DFT results

We ran r²SCAN+rVV10 on PhSH adsorbed on bare Cu2O(111) (undissociated, 0.81 molecules/nm²) and found that its net Bader charge of the adsorbate is 0.15 e and its ΔE_vac on adsorption is -0.68 eV.

We ran ωB97M-V//PBE0-D3(BJ) on the gas-phase reaction SiF3Cl → SiF2Cl + F and found that its bond dissociation energy at 298 K (as an enthalpy) is 670.4 kJ/mol, its Gibbs free energy of reaction at 298 K and 1 bar is 624 kJ/mol, its Gibbs free energy of reaction at 500 K and 1 bar is 592 kJ/mol and its Gibbs free energy of reaction at 700 K and 1 bar is 560 kJ/mol.

We ran binary-encounter-Bethe (BEB) theory on Hartree-Fock orbitals with an ωB97M-V threshold on gaseous HfCl3(OAc) (name: (acetato)trichlorohafnium) (remark: not checked against measurements; Hartree-Fock's electronic state may differ from DFT's) and found that its 12 eV total electron ionisation (EI) cross-section is 0.0753 Å², its 15 eV total electron ionisation (EI) cross-section is 1.43 Å², its 20 eV total electron ionisation (EI) cross-section is 5.47 Å², its 30 eV total electron ionisation (EI) cross-section is 11.5 Å², its 50 eV total electron ionisation (EI) cross-section is 16.8 Å² and its 70 eV total electron ionisation (EI) cross-section is 18.3 Å².

When the reaction [C5H7O2]* + TiCl4 → Cl* + [C5H7O2]TiCl3* at a full inhibitor layer of acetylacetone (enol) (bound by Hacac → C5H7O2* + ½ H2; 3.4 per nm²) on TiN(100) (clean surface) (1.78 nm² supercell, gas pressure 10 Pa) is calculated with transition-state theory on optB88-vdW//r²SCAN+rVV10 (remark: not checked against measurements; from a constrained structure, not a true saddle; in the adsorbed product the ligand only bridges to the surface; other bonds change too; the top may be a constrained point on the way into the layer; with estimated vibrations), the log kb (base 10, backward reaction, s⁻¹) at 250 °C is -0.6.

We ran DFT (r2SCAN) on an adatom of lutetium on the L12 Al₃Lu(111) surface terminated by both aluminum and lutetium (unreconstructed surface) (remark: not checked against measurements; this ideal face wouldn't be stable in equilibrium) and found that its Vineyard pre-exponential factor is 16 THz and its modulus of the imaginary vibrational frequency at the saddle point is 1.2 THz.

When a Cl atom (bonded to Hf; one of 2 alike) of intact adsorbed HfCl4 on bare GaAs(110) (coverage 0.74 per nm²) is calculated with PBEsol ΔSCF on r²SCAN+rVV10 geometries (remark: not checked against measurements), the chemical shift ΔEb of the chlorine 2p3/2 binding energy relative to chlorine bonded to hafnium in HfCl₄ vapour is -2.35 eV.

We ran RPBE-D3//r²SCAN+rVV10 on Cl₂ on the 2×1 reconstructed Si(100) surface terminated by one Cl per dimer atom (coverage 0.85 per nm², reacted: split into 2 × Cl (on Si), 1 Cl-Cl bond opened) (remark: not checked against measurements; other products may be lower) and found that its adsorption energy with surface reaction, referenced to the gas-phase molecule (exothermic negative) is -1.04 eV.

When Li₂IrIn (space group No. 216) is calculated with DFT (r2SCAN) (remark: not checked against measurements), the resistivity–mean free path product, constant-λ approximation is 11.5 ×10⁻¹⁶ Ω m².

When gaseous SiOBr (name: bromooxosilicon) is calculated with PBE0-D3(BJ)//ωB97X-D3(BJ), the IE_ad is 9.18 eV.

When tetragonal P42/nmc HfO₂ with Er substituting 18.8% of the cation sites and charge-compensating vacancies on 4.69% of the O sites (relaxed lattice parameters and positions (zero stress), one Hf₂₆Er₆O₆₁ SQS, no configurational averaging) is calculated with r²SCAN+rVV10 (remark: the tetragonal cell is distorted, and is tetragonal only on average; nearer to cubic than to tetragonal), the theoretical density is 10.270 g/cm³.

When AlH(CH₃)I(ads) → Al(CH₃)I(ads) + H(ads) on Al-terminated Al₃Ti(110) is calculated with r²SCAN+rVV10//rev-vdW-DF2 (remark: this method puts whole depositions too far uphill), the ΔrE for separately adsorbed species is 0.00 eV.

When MoF6 adsorbed on a full inhibitor layer of bis(dimethylamino)dimethylsilane (bound by SiMe2(NMe2)2 + H* → SiC4H12N* + C2H7N; 2.1 per nm²), less one molecule per cell, on a-SiO₂ slab with 4.1 surface OH per nm² (1.45 nm² surface unit cell) is calculated with transition-state theory on optB88-vdW//r²SCAN+rVV10 (remark: not checked against measurements; its electronic state is in doubt; one patch of a glass that a learned potential made; the reference layer relaxed to a lower form; the slab has a lower form; with estimated vibrations), the Arrhenius Ea for molecular desorption at 400 °C is 0.47 eV, the log10 of the rate coefficient for molecular desorption in s⁻¹ at 250 °C is 10.8, the log10 of the rate coefficient for molecular desorption in s⁻¹ at 400 °C is 11.8 and the log10 of the rate coefficient for molecular desorption in s⁻¹ at 550 °C is 12.4.

We ran harmonic transition-state theory on r²SCAN+rVV10//rev-vdW-DF2 on SiH₂CH₂CHCH₂ dissociation into CH₂CHCH₂ and SiH₂ on the Ni-terminated (100) surface of δ-Ni₂Si (lattice axes b < a < c) (remark: the same calculation in rev-vdW-DF2 missed its lab check on barriers) and found that its 200 °C forward rate constant, log10(k/s⁻¹) is 1.7, its 300 °C forward rate constant, log10(k/s⁻¹) is 3.8, its 400 °C forward rate constant, log10(k/s⁻¹) is 5.2 and its common logarithm of the rate constant of the back reaction in s⁻¹ per site, at 300 °C and unit coverages is 6.4.

When a vacuum-separated Hf₀.₅Zr₀.₅O₂ (011) slab containing 8 cation planes and constructed from the non-centrosymmetric orthorhombic structure (space group Pca2_1) (polar axis along c, alternating Hf and Zr planes, 3 HCl adsorbed per 37 Å² surface cell on each side) is calculated with r²SCAN on r²SCAN+rVV10 geometries (remark: not checked against measurements), the E_rel of the parent crystal (reference: bulk monoclinic P21/c) is 54.6 meV per cation.

When an O vacancy with added H near the interface of orthorhombic Hf0.5Zr0.5O2(100) on amorphous SiO2 (orthorhombic Hf₀.₅Zr₀.₅O₂ side, distance to interface 1 = 0.3 Å) is calculated with hybrid DFT (HSE06) (remark: one site in one model; includes a wider rearrangement of the stack; not checked against measurements), the binding energy (positive if bound) relative to interstitial H 2.8 Å into the amorphous SiO2 (Fermi level at the CBM of orthorhombic Hf0.5Zr0.5O2) is -0.43 eV.

We ran DFT (r2SCAN) on the Al vacancy in Zr₃Al (space group No. 221) (remark: not checked against measurements) and found that its activation volume for migration is 7.9 Å^3, its ν0 (Vineyard) is 170 THz and its absolute value of the saddle-point imaginary phonon frequency is 3.9 THz.

We ran r²SCAN-D4//ωB97X-D3(BJ) on the gas-phase dissociative electron attachment e⁻ + SiMeBr3 → SiMeBr2⁻ + Br (remark: not checked against measurements) and found that its 0 K thermochemical limit for the reaction is 1.68 eV.

We ran scalar-relativistic r²SCAN on an isolated pair of neutral Te and Ba atoms (lowest electronic state found, relative to the separate atoms) (remark: not checked against measurements) and found that its V(r = 0.8 Å) is 797.3 eV, its V(r = 0.9 Å) is 513.4 eV, its V(r = 1 Å) is 336.5 eV, its V(r = 1.1 Å) is 227.1 eV, its V(r = 1.2 Å) is 157.5 eV and its V(r = 1.3 Å) is 111.0 eV.

When the reaction CH3CH2CH2CH2* → CH3CH2CH2CH* + H* on Ru(10-11) is calculated with r²SCAN+rVV10//rev-vdW-DF2 (remark: not checked against measurements), the ΔrE for separately adsorbed species is -0.46 eV.

When the complex formed by interstitial H and interstitial O in β-Si₃N₄ (total magnetic moment 1 μB for q = 0 and 0 μB for q = -1, metastable configuration at q = -1) is calculated with DFT (r2SCAN) (remark: one charge is never the lowest (negative U); from an extrapolated curve; such values missed their lab check), the E(q = 0, Req of q = -1) − E(q = 0, Req of q = 0) is 1.05 eV and the dimensionless Huang–Rhys coupling constant S for the defect relaxing in charge state 0 from its charge -1 geometry is 22.

We ran DFT (PBEsol) on Y–Ce co-doped polar o-phase HfO₂ (Pca2_1) with Y on 12.5% and Ce on 6.25% of cation sites, compensated by vacancies on 3.12% of O sites (relaxed lattice parameters and positions (zero stress), one Hf₂₆Y₄Ce₂O₆₂ SQS, no configurational averaging) (remark: not checked against measurements; the polar phase is strongly distorted) and found that its bulk modulus (Voigt–Reuss–Hill average) is 208 GPa and its shear modulus (Voigt–Reuss–Hill average) is 84 GPa.

We ran r²SCAN+rVV10 on the reaction O-H* + MoCp2H2 → O-MoH(C5H5)2* + H2 (MoCp2H2 = bis(cyclopentadienyl)dihydridomolybdenum) on hydroxylated (1̄11) surface of monoclinic ZrO₂, with 4.5 bridging OH groups per nm² (1.33 nm² surface unit cell) and found that its H-H separation at the saddle point (bond formed in the reaction) is 0.78 angstrom, its dTS(Mo–O) of the bond formed in the reaction is 2.88 angstrom, its O–H separation at the saddle point for the bond that breaks is 1.81 angstrom, its Mo–H separation at the saddle point for the bond that breaks is 2.31 angstrom and its lower bound on the imaginary frequency along the reaction coordinate at the transition state is 522 cm-1.

We ran r²SCAN+rVV10 on monoclinic (P21/c) ZrO2 with La on 12.5% of the cation sites and compensating vacancies on 3.12% of the O sites, with the dopants clustered on neighbouring sites (variable-cell relaxation to zero stress, Zr₂₈La₄O₆₂ supercell) (remark: a more distorted form of the stress-free monoclinic phase is lower) and found that its mean Bader net atomic charge on lanthanum is 2.15 e, its mean Bader net atomic charge on zirconium is 2.67 e and its mean Bader net atomic charge on oxygen is -1.34 e.

When gaseous TaClBr3 (name: tribromochlorotantalum) is calculated with B2GP-PLYP-D3(BJ)//ωB97X-D3(BJ) (remark: not checked against measurements), the IE_v is 7.06 eV, the IE_ad is 6.78 eV, the VEA is 1.65 eV, the adiabatic electron affinity EA_ad is 1.92 eV and the VDE of the anion is 2.24 eV.